Crystal & Space group & Method & Remark & Result \\
\hline
AuNb2C & P6_3/mmc, #194 & DFT (r2SCAN) & - & volume 15.0 Å³ per atom \\
Ga5MoEr & P4/mmm, #123 & DFT (r2SCAN) & 4f moments left out & magnetic moment per atom 0.15 μB per atom \\